Computed values

the aqueous cleavage of the Si-O bond of Si(C3H7)(OH)2-OSiH3 (a cluster model of a low-k film or a silane's monolayer) by water, 3 further explicit waters, in pure water, associative path; ωB97M-V/C-PCM//B3LYP-D4 (remark: this method missed its lab check); Gibbs free energy barrier at 25 °C (largest rise from the reactants or any preceding minimum) 127.9 kJ mol⁻¹; log10 of the Eyring rate constant per bond (s⁻¹) in pure water at 25 °C -9.6
splitting of the silicon model compound SiH(SiH3)2-SiH3 at the Si-Si bond by the F⁻ anion in water, extra explicit H2O: 3, etchant: 1 mol/L, pathway: direct, no adduct; LC-ωPBE-D3(BJ)/SMD//B3LYP-D4 (remark: this method missed its lab check); Gibbs free energy barrier at 25 °C (largest rise from the reactants or any preceding minimum) 138.3 kJ mol⁻¹; log10 of the per-bond transition state theory rate in s⁻¹ at 25 °C in 1 M etchant -11.4
Ge–O bond cleavage in Ge(OH)F2-OGe(OH)3 (a cluster model of GeO2) by HF2⁻ in aqueous solution, 1 M etchant, 3 more waters treated explicitly, associative channel; ωB97M-V/C-PCM//B3LYP-D4 (remark: this method missed its lab check); effective activation Gibbs energy at 25 °C (maximum rise above the lowest preceding minimum, reactants and off-path minima included) 36.9 kJ mol⁻¹; log10 of the per-bond transition state theory rate in s⁻¹ at 25 °C in 1 M etchant 6.3
Si-O bond scission in Si(CH3)(OH)2-OSiH3 (low-k OSG cluster model) by aqueous HF in the presence of H3PO4, extra explicit H2O: 3, etchant: 1 mol/L, preassociated, mechanism: associative; PBE0-D3(BJ)/SMD//B3LYP-D4 (remark: this method missed its lab check); Gibbs free energy barrier at 25 °C (largest rise from the reactants or any preceding minimum) 65.6 kJ mol⁻¹; common logarithm of the transition-state theory (TST) rate per bond per second with 1 molar pre-associated etchant at 25 °C 1.3
the aqueous cleavage of the Si-H bond of Si(OH)-H on an edge of a ten-atom cage cut from silicon and capped with H, as on a (100) face (a cluster model of silicon) by HF, 3 further explicit waters, etchant at 1 mol/L, associative path; r2SCAN-D4/SMD//B3LYP-D4 (remark: this method missed its lab check); Gibbs free energy barrier at 25 °C (largest rise from the reactants or any preceding minimum) 49.9 kJ mol⁻¹; log10 of the per-bond transition state theory rate in s⁻¹ at 25 °C in 1 M etchant 4.0
reaction of Si(OH)3-NHSi(OH)3 (SiN cluster model) with liquid water to break the Si-N bond, pure water, 3 explicit water molecules added, associative alternative to the lowest pathway identified; LC-ωPBE-D3(BJ)/SMD//B3LYP-D4 (remark: this method missed its lab check; ωB97M-V's Si-N barriers are far below those from measured etch rates); Gibbs free energy barrier at 25 °C (largest rise from the reactants or any preceding minimum) 71.5 kJ mol⁻¹
the aqueous cleavage of the Si-C bond of Si(OH)3-CH2OH (a cluster model of a low-k film, as made or after a plasma) by acid hydrolysis with H3O⁺, 3 further explicit waters, etchant at 1 mol/L, an alternative to the lowest path found, associative path; r2SCAN-D4/SMD//B3LYP-D4 (remark: this method missed its lab check; probably too high, as the hydronium must stay beside the bond); Gibbs free energy barrier at 25 °C (largest rise from the reactants or any preceding minimum) 186.8 kJ mol⁻¹
the aqueous cleavage of the Ge-Cl bond of Ge(OH)3-Cl by water, 3 further explicit waters, in pure water, an alternative to the lowest path found, associative path; LC-ωPBE-D3(BJ)/SMD//B3LYP-D4 (remark: this method missed its lab check); Gibbs free energy barrier at 25 °C (largest rise from the reactants or any preceding minimum) 31.1 kJ mol⁻¹
aqueous cleavage of the B-N bond of B(OH)2-NHB(NH2)2 (a cluster model of boron nitride) by water, associative mechanism, in pure water, 3 extra water molecules treated explicitly; LC-ωPBE-D3(BJ)/SMD//B3LYP-D4 (remark: this method missed its lab check); Gibbs free energy barrier at 25 °C (largest rise from the reactants or any preceding minimum) 81.9 kJ mol⁻¹; log10 of the Eyring rate constant per bond (s⁻¹) in pure water at 25 °C -1.5
aqueous cleavage of the Si-O bond of Si(OH)2-O in the ring Si(OH)2O(Si(OH)2O)2 (a cluster model of strained SiO2) by OH⁻, 1 M etchant, 3 more waters treated explicitly, associative channel; LC-ωPBE-D3(BJ)/SMD//B3LYP-D4 (remark: this method missed its lab check); Gibbs free energy barrier at 25 °C (largest rise from the reactants or any preceding minimum) 53.8 kJ mol⁻¹; log10 of the per-bond transition state theory rate in s⁻¹ at 25 °C in 1 M etchant 3.4
the aqueous cleavage of the Si-N bond of Si(NHSiH3)2(OH)-NHSiH3 (a cluster model of silicon nitride) by H2SO4, 3 further explicit waters, etchant at 1 mol/L, its parts already together, an alternative to the lowest path found, associative path; ωB97M-V/C-PCM//B3LYP-D4 (remark: this method missed its lab check; ωB97M-V's Si-N barriers are far below those from measured etch rates); Gibbs free energy barrier at 25 °C (largest rise from the reactants or any preceding minimum) 21.0 kJ mol⁻¹
the aqueous cleavage of the Si-O bond of SiH2(OSiH3)-OSiH3 (a cluster model of hydrogen silsesquioxane) by water (helped by H3PO4), 3 further explicit waters, etchant at 1 mol/L, associative path; PBE0-D3(BJ)/SMD//B3LYP-D4 (remark: this method missed its lab check); Gibbs free energy barrier at 25 °C (largest rise from the reactants or any preceding minimum) 70.7 kJ mol⁻¹; log10 of the per-bond transition state theory rate in s⁻¹ at 25 °C in 1 M etchant 0.4
Si–O bond cleavage in Si(CH3)3-OSi(OH)3 (silylated oxide or low-k film cluster model) by H2F3⁻ in aqueous solution, extra explicit H2O: 3, etchant: 1 mol/L, pathway: direct, no adduct; PBE0-D3(BJ)/SMD//B3LYP-D4 (remark: this method missed its lab check); Gibbs free energy barrier at 25 °C (largest rise from the reactants or any preceding minimum) 88.0 kJ mol⁻¹; log10 of the per-bond transition state theory rate in s⁻¹ at 25 °C in 1 M etchant -2.6
water attack with Si–N bond rupture, facilitated by H3PO4 in aqueous solution, on Si(NH2)-NH at a corner of the Si4(NH)6 cage (a silicon nitride cluster with H on all other corners), 1 M etchant, 3 more waters treated explicitly, associative channel; r2SCAN-D4/SMD//B3LYP-D4 (remark: this method missed its lab check; ωB97M-V's Si-N barriers are far below those from measured etch rates); Gibbs free energy barrier at 25 °C (largest rise from the reactants or any preceding minimum) 16.0 kJ mol⁻¹; log10 of the per-bond transition state theory rate in s⁻¹ at 25 °C in 1 M etchant 10.0
acid hydrolysis of the Si-O bond in the silicon oxynitride cluster model Si(NH2)(OH)2-OSiH3 by aqueous H3O⁺, 3 additional explicit H₂O, etchant at 1 mol L⁻¹, alternative pathway (associative) rather than the lowest found; PBE0-D3(BJ)/SMD//B3LYP-D4 (remark: this method missed its lab check); Gibbs free energy barrier at 25 °C (largest rise from the reactants or any preceding minimum) 43.0 kJ mol⁻¹
Y-O bond breaking by H3PO4(aq) in Y2O3 modeled as an Y(OH)2(H2O)-OY(OH)2(H2O) cluster, 3 additional explicit H₂O, etchant at 1 mol L⁻¹, path starting with binding of the new group at the metal center; r2SCAN-D4/SMD//B3LYP-D4 (remark: this method missed its lab check; the metal has fewer neighbors than in many solids, so may react far more easily than its film; the metal may hold too few waters; ωB97M-V's barriers on metals are below measured ones; forms with a further bridge, which can be much lower, were left out); Gibbs free energy barrier at 25 °C (largest rise from the reactants or any preceding minimum) 46.0 kJ mol⁻¹; log10 of the per-bond transition state theory rate in s⁻¹ at 25 °C in 1 M etchant 4.7
aqueous cleavage of the Si-N bond of Si(NH2)-NH at a corner of the cage Si4(NH)6, whose other corners bear H (a cluster model of silicon nitride) by acid hydrolysis with H3O⁺, 1 M etchant, 3 more waters treated explicitly, associative channel; ωB97M-V/SMD//B3LYP-D4 (remark: this method missed its lab check; ωB97M-V's Si-N barriers are far below those from measured etch rates); Gibbs free energy barrier at 25 °C (largest rise from the reactants or any preceding minimum) 12.3 kJ mol⁻¹; log10 of the per-bond transition state theory rate in s⁻¹ at 25 °C in 1 M etchant 10.6
aqueous cleavage of the Ge-O bond of Ge(OH)3-OSiH3 (a cluster model of SiGe's oxide) by H2O2 (keeping its O-O bond), 3 additional explicit H₂O, etchant at 1 mol L⁻¹, alternative pathway (associative) rather than the lowest found; ωB97M-V/C-PCM//B3LYP-D4 (remark: this method missed its lab check); Gibbs free energy barrier at 25 °C (largest rise from the reactants or any preceding minimum) 77.0 kJ mol⁻¹
wet-etch step in which aqueous OH⁻ breaks the Si-H bond of SiGe (modeled as the cluster SiH2(GeH3)-H), 1 M etchant, 3 more waters treated explicitly, associative channel; ωB97M-V/SMD//B3LYP-D4 (remark: this method missed its lab check); Gibbs free energy barrier at 25 °C (largest rise from the reactants or any preceding minimum) 67.8 kJ mol⁻¹; log10 of the per-bond transition state theory rate in s⁻¹ at 25 °C in 1 M etchant 0.9; common logarithm of the per-bond second-order rate constant k_2 in L mol⁻¹ s⁻¹ (Eyring theory, 25 °C, infinite dilution) 0.9
the aqueous oxidation of the Si-Si bond of Si(OH)3-SiH3 (a cluster model of silicon) by H2O2, 3 further explicit waters, etchant at 1 mol/L, multistep oxidation; LC-ωPBE-D3(BJ)/SMD//B3LYP-D4 (remark: this method missed its lab check); Gibbs free energy barrier at 25 °C (largest rise from the reactants or any preceding minimum) 125.7 kJ mol⁻¹; log10 of the per-bond transition state theory rate in s⁻¹ at 25 °C in 1 M etchant -9.2
Ga–P bond cleavage in Ga(OH)2(H2O)-PH2 (a cluster model of GaP) by OH⁻ in aqueous solution, 2 further explicit waters, etchant at 1 mol/L, an alternative to the lowest path found, hydrolysis; PBE0-D3(BJ)/SMD//B3LYP-D4 (remark: this method missed its lab check; the metal has fewer neighbors than in many solids, so may react far more easily than its film; the metal may hold too few waters; ωB97M-V's barriers on metals are below measured ones); Gibbs free energy barrier at 25 °C (largest rise from the reactants or any preceding minimum) 104.0 kJ mol⁻¹
the aqueous cleavage of the Si-H bond of Si(OH)F2-H by F⁻, 3 further explicit waters, etchant at 1 mol/L, associative path; DLPNO-CCSD(T)/CBS//B3LYP-D4 plus ωB97M-V/SMD solvation (remark: this method missed its lab check); Gibbs free energy barrier at 25 °C (largest rise from the reactants or any preceding minimum) 110.9 kJ mol⁻¹; log10 of the per-bond transition state theory rate in s⁻¹ at 25 °C in 1 M etchant -6.6
aqueous cleavage of the B-O bond of B(OH)2-OSi(OH)3 (a cluster model of borosilicate glass) by water (helped by NH4⁺), 3 additional explicit H₂O, etchant at 1 mol L⁻¹, alternative pathway (associative) rather than the lowest found; ωB97M-V/SMD//B3LYP-D4 (remark: this method missed its lab check); Gibbs free energy barrier at 25 °C (largest rise from the reactants or any preceding minimum) 69.2 kJ mol⁻¹
aqueous cleavage of the Si-N bond of SiF2-NH in the ring SiF2NH(SiH2NH)2 (a cluster model of silicon nitride) by water, associative mechanism, in pure water, 3 extra water molecules treated explicitly; ωB97M-V/SMD//B3LYP-D4 (remark: this method missed its lab check; ωB97M-V's Si-N barriers are far below those from measured etch rates); Gibbs free energy barrier at 25 °C (largest rise from the reactants or any preceding minimum) 56.7 kJ mol⁻¹; log10 of the Eyring rate constant per bond (s⁻¹) in pure water at 25 °C 2.9